Computed values

Within HSE06, BaSrBe4N4 [P4/nbm, no. 125] is found to have a theoretical energy gap of 2.66 eV.
Within r2SCAN, CoPdPt2 [P4/mmm, no. 123] is found to have a net magnetic moment μ of 0.77 Bohr magnetons per atom.
RuOs [Pmma, no. 51] was studied in r2SCAN, where its heat of formation equals -0.01 eV per atom.
AgInSnSe2S2 [Imma, no. 74] was studied in r2SCAN, where its rigidity modulus equals 22 GPa and its Young's modulus equals 59 GPa.
NiGeO3 [R-3, no. 148] was studied in r2SCAN, where its rigidity modulus equals 105 GPa and its Young's modulus equals 271 GPa.
Within the study of adsorption in the RPA (on RPBE's orbitals and r2SCAN's structures), the (100) surface of ScGaO3 [C2/m] (sites: 1) is found to have an E_ads(H) from the RPA of 2.42 eV.
Tl2CdO2 [P6_3mc, no. 186] was studied in r2SCAN, where its heat of formation equals -0.89 eV per atom.
Li4BeAl6SiO8N4 [Pmn2_1, no. 31] was studied in r2SCAN+rVV10, where its mass density equals 2.94 g/cm3, its signed distance to the hull of all other phases (positive above) equals 38 meV atom⁻¹ and its cohesive energy Ec equals 5.81 eV per atom.
Within r2SCAN+rVV10, Lu2Y2C3 [I2_13, no. 199] is found to have a rigidity modulus of 37 GPa and a Young's modulus of 98 GPa.
Within PBEsol, BaSc5Ru4 [P4/nmm, no. 129] is found to have a cell volume per atom of 22.3 Å³ per atom.
A (210) slab of La3GaN [Pm-3m, no. 221] was studied in r2SCAN, where its vacuum work function equals 2.50 eV.
Within r2SCAN, Pd5Cd [C2/m, no. 12] is found to have a rigidity modulus of 49 GPa and a Young's modulus of 133 GPa.
A (001) slab of AcCoAl [C2/m, no. 12] (spin polarisation off) was studied in r2SCAN, where its vacuum work function equals 2.52 eV.
Within the study of adsorption in the RPA (on RPBE's orbitals and structures), a (001) slab of Rh2InSn3 [Fmm2, no. 42] (sites: 2) is found to have a RPA energy of CO bound to a single surface atom minus that at its lowest-energy other site of -0.14 eV.
Within r2SCAN, a (111) slab of Ba2PtAu2 [Cmce, no. 64] is found to have a vacuum work function of 1.83 eV.
Within r2SCAN+rVV10, ZnNiP2S6 [P2_1, no. 4] is found to have a B0 of 38 GPa.
Within r2SCAN+rVV10, LiAgZnSnTe4 [I-4] is found to have a cell volume per atom of 31.1 Å³ per atom.
Experiment gives PbO (litharge, P4/nmm) a formation enthalpy of -217.3 kJ/mol (298 K). Within r2SCAN+rVV10, PbO [Aem2, no. 39] is found to have a heat of formation of -1.25 eV per atom.
Within r2SCAN, Cr2Pa2O11 [R-3m, no. 166] is found to have a heat of formation of -2.70 eV per atom.
Within r2SCAN+rVV10, CsGaRhRuO6 [C222_1, no. 20] is found to have a net magnetic moment μ of 0.00 Bohr magnetons per atom.
zinc-blende PbTe [F-43m, no. 216] was studied in r2SCAN+rVV10, where its net magnetic moment μ equals 0.00 Bohr magnetons per atom.
Cr2C [Pnnm, no. 58] was studied in r2SCAN, where its heat of formation equals 0.01 eV per atom.
Within r2SCAN, Sc3Mn18Sn19 [Cm, no. 8] (remark: the magnetic order is undecided) is found to have a max. atomic moment of 3.86 Bohr magnetons, a μ_0M_s of 0.08 T, an absolute value of the spin polarization at EF of 11 % and an E(lowest non-FM order) − E(FM) of 0.0 meV per magnetic atom.
Within r2SCAN, the (311) surface of Na2MoO4 [Fd-3m] is found to have a surface energy γ of 0.67 J/m^2.
Within HSE06, Ba3Sr9Bi4Br12 [R-3m, no. 166] is found to have a heat of formation of -1.90 eV per atom.
The (105) surface of CaNb2Ir2 [I4/mmm] was studied in r2SCAN, where its vacuum work function equals 3.45 eV.
Within PBEsol, Ba3Sc2Cu6In2O5 [Pmm2, no. 25] is found to have a rigidity modulus of 41 GPa and a Young's modulus of 104 GPa.
Within r2SCAN, Hf5ZrC6 [C2/m, no. 12] is found to have a rigidity modulus of 191 GPa and a Young's modulus of 453 GPa.
Within r2SCAN, ZrBi2 [I4/mcm, no. 140] is found to have a mass density of 10.55 g/cm3, a signed distance to the hull of all other phases (positive above) of 11 meV atom⁻¹, a cohesive energy Ec of 3.75 eV per atom and a D(EF) of 0.22 per eV per atom.
V17Si40 [C2, no. 5] was studied in r2SCAN (remark: the magnetic order is undecided), where its max. atomic moment equals 0.13 Bohr magnetons, its μ_0M_s equals 0.02 T, its absolute value of the spin polarization at EF equals 6 % and its E(lowest non-FM order) − E(FM) equals 0.0 meV per magnetic atom.
Within r2SCAN, Zr2GeO6 [P2/c, no. 13] is found to have a theoretical energy gap of 4.29 eV.
Ge7Si [R3m, no. 160] was studied in a fit to the RPA's screening (on r2SCAN's bands), where its range-separation parameter equals 1.20 Å⁻¹.